[DFT-r2SCAN] YNiPb (Pnma, orthorhombic): volume = 21.1 Å³/atom
[DFT-r2SCAN] Hf5N2 (C2/c): volume = 16.5 Å³/atom
[DFT-r2SCAN] ErCoIn₅ (P4/mmm, tetragonal): volume = 21.7 Å³/atom
[DFT-r2SCAN] Sc5HfCo6 (Cmmm): volume = 15.5 Å³/atom
[DFT-r2SCAN] Li₆OsO₆ (R3̄, rhombohedral): volume = 9.3 Å³/atom
[DFT-r2SCAN] Hf₂ZrRh₃ (P4/mmm, tetragonal): volume = 17.4 Å³/atom
[DFT-r2SCAN] FrRb₅Zn₂O₅ (Cm, monoclinic): volume = 22.7 Å³/atom
[r2SCAN+rVV10] Tl₂PmTbS₄ (P2/m, monoclinic): volume = 26.6 Å³/atom
[r2SCAN+rVV10] Tl₂PbNp₃S₈ (R3m, rhombohedral): volume = 30.4 Å³/atom
[r2SCAN+U] Cu₃Mn(PO₄)₄ (Pm, monoclinic): volume = 12.6 Å³/atom
[DFT-r2SCAN] Y₃RhIr₂ZnSn₂ (Amm2, orthorhombic): volume = 20.4 Å³/atom
[DFT-r2SCAN] Ru₃Rh₂Pt (C2/m, monoclinic): volume = 13.9 Å³/atom